RbLaIn2Cl6 (space group R3), +0.8% biaxial strain in the (10-10) plane | r²SCAN | lattice parameter c: 19.32 Å | ρ: 3.064 g/cm³ | mean nearest-neighbour distance: 2.895 Å | minimum distance from La to its nearest neighbors: 2.778 Å | d_max from La to its first coordination shell: 2.832 Å | ε_zz (z normal to the (10-10) plane): -1.075 %
AuZn5 (space group P-62m), at 2.5 GPa | LDA | density of states within about 0.2 eV of the Fermi energy: 0.161 states/eV per atom